{"formula": "YTi2Ge4", "sg": "No. 71", "case": "on the lattice of YSc2Ge4", "xc": "HISS+SOC", "near-Fermi-level density of states (DOS, window half-width ≈ 0.2 eV) [states/eV per atom]": 0.510}
{"formula": "TiNbN2", "sg": "No. 123", "xc": "DFT-LDA", "volume [Å^3/atom]": 10}
{"formula": "NbWMoSe6", "sg": "No. 8", "case": "at 1 GPa", "xc": "HSE06+D3(BJ)", "near-Fermi-level density of states (DOS, window half-width ≈ 0.2 eV) [states/eV per atom]": 0.307}
{"formula": "MoRh2Ga", "sg": "No. 139", "xc": "MACE-MPA-0 (machine-learned potential)", "bulk modulus [GPa]": 244}
{"formula": "Cu6S3Se2Te", "sg": "No. 160", "xc": "MACE-MPA-0 (machine-learned potential)", "minimum optical phonon frequency ω_min at the Γ point (imaginary modes negative) [cm-1]": 24.51}
{"formula": "Zr2FeSi2", "sg": "C2/m", "case": "-1.5% uniaxial strain along [001]", "xc": "r²SCAN", "volume [Å^3/atom]": 16}
{"formula": "Sc6PtSe2", "sg": "No. 189", "xc": "DFT-LDA", "remark": "doubtful: it includes the strain energy of another functional's geometry", "E_form [eV atom⁻¹]": -1.1}
{"formula": "Li2ThAs2", "sg": "No. 164", "xc": "r²SCAN", "hole conductivity effective mass (directional harmonic mean) [mₑ]": 0.438, "modulus of rigidity (Hill average) [GPa]": 38.28, "E_VRH [GPa]": 93.40, "elastic stiffness c11 [GPa]": 117.5, "elastic stiffness c12 [GPa]": 26.55}